Calculated properties

PBEsol ΔSCF on r2SCAN geometries run on amorphous HfO2 sandwiched between Ti3AlC(001) electrodes, mean line of the regular Al atoms inside the electrode in a stack (remark: one small model of the interface) finished: Al 2p binding energy relative to the Fermi level, calibrated to one measured line = 72.46 eV
ωB97M-V/SMD//B3LYP-D4 run on the aqueous cleavage of the Si-H bond of Si(OSiH3)3-H (a cluster model of silicon's native oxide) by HO2⁻ (keeping its O-O bond), 3 further explicit waters, etchant at 1 mol/L, associative path (remark: this method missed its lab check; the change with temperature is unreliable) finished: activation free energy at 80 °C (largest rise from the reactants or any earlier minimum) = 61.0 kJ/mol, log10 of the per-bond transition state theory rate in s⁻¹ at 80 °C in 1 M etchant = 3.8